Simulation summary

Calculations on the reaction NH3(g) → NH2* + H* (dissociative adsorption) at facing atoms of two dimer rows (bare Si and bare Si) on clean Si(001)-2×1 (2.36 nm² cell) with r2SCAN+rVV10 (remark: the path was followed in a higher electronic state) yield a change in the cell's outward dipole (with the products adsorbed, from the surface before the step) of 0.31 e Å.
Calculations on the etch step (*O)3SiBr + HCl(g) → (*O)2SiBrCl + *OH (HCl breaking the Si-O back bond) on α-cristobalite SiO2(101) with 4.9 single silanols per nm² (1.63 nm² cell) with r2SCAN+rVV10 yield a change in outward dipole moment per cell from the initial surface to the adsorbed products of 0.02 e Å.
Calculations on the etch step (*Ge)2(*GeH)GeH + NH3(g) → (*Ge)2GeH(NH2) + *GeH2 (NH3 breaking the Ge-Ge dimer bond) on Ge(100)-(2×1), with one H on each dimer atom (1.28 nm² cell) with r2SCAN+rVV10 yield a change in outward dipole moment per cell from the initial surface to the adsorbed products of 0.15 e Å.
Calculations on the etch step (*N)2SiF2 + MeOH(g) → (*N)SiF2(OCH3) + *NH (MeOH breaking the Si-N back bond; once the site has reacted with 1 HF; the site also has a dative bond to *NH2) on β-Si3N4(0001) with 6.0 NH2 and 6.0 NH per nm² (1.50 nm² cell) with r2SCAN+rVV10 (remark: other bonds change too) yield a change in outward dipole moment per cell from the initial surface to the adsorbed products of 0.11 e Å.